DFT results

formula	space group	case	method	remark	result
Ga4NP2As	R3m	-	PET-OMat-S (machine-learned potential)	without LO-TO splitting	highest zone-center phonon frequency 552 cm-1
Mo2SSe3	C2/m	on the lattice of Zr2SSe3	HSE03	-	net magnetic moment 0.5 μB/atom